{"compound": "SnAuBa", "space_group": "Imm2", "method": "r2SCAN meta-GGA", "second-order elastic constant C44 [GPa]": 27.0, "second-order elastic constant C55 [GPa]": 34.8, "second-order elastic constant C66 [GPa]": 24.3}
{"compound": "Sc₅BiTe₄", "space_group": "Immm", "method": "r2SCAN+rVV10", "per-atom electron population of the occupied Bi(6s) states": 1.7, "Bi 6s-band center vs. EF (occupied states) [eV]": -11.70, "per-atom electron population of the occupied Bi(6p) states": 4.0, "Bi 6p-band center vs. EF (occupied states) [eV]": -3.08, "per-atom electron population of the occupied Sc(3d) states": 2.0, "Sc 3d-band center vs. EF (occupied states) [eV]": -2.78}
{"compound": "Cu₂AcLa₃O₈", "space_group": "P4mm", "method": "r2SCAN meta-GGA", "net spin moment [μB per atom]": 0.00}
{"compound": "Bi₂Ca₂Ba₂S", "space_group": "I4/mmm", "method": "r2SCAN+rVV10", "S-site Vzz [×10²¹ V/m²]": 1.65, "sulfur electric field gradient (EFG) asymmetry parameter": 0.00, "absolute value of the nuclear quadrupole coupling constant of sulfur [MHz]": 2.77, "S NQR frequency ν_NQR (highest line) [MHz]": 1.39}
{"compound": "ordered In₀.₅Al₀.₅F₂", "space_group": "C2/m", "method": "r2SCAN+rVV10", "absolute value of the nuclear quadrupole coupling constant of aluminum [MHz]": 6.44, "Al NQR frequency ν_NQR (highest line) [MHz]": 1.71}
{"compound": "MgCo2SbO6", "space_group": "R3", "method": "r2SCAN+U", "absolute value of the nuclear quadrupole coupling constant of antimony [MHz]": 37.4, "Sb NQR frequency ν_NQR (highest line) [MHz]": 11.2}
{"compound": "Mn2Ti3Nb(PO4)6", "space_group": "R3", "method": "HSE06 hybrid DFT", "calculated bandgap [eV]": 1.35}
{"compound": "BaTlBr₃", "space_group": "Cmcm", "method": "r2SCAN+rVV10", "mean net atomic charge of Tl from Bader analysis [e]": 0.71, "mean net atomic charge of Ba from Bader analysis [e]": 1.55, "mean net atomic charge of Br from Bader analysis [e]": -0.75}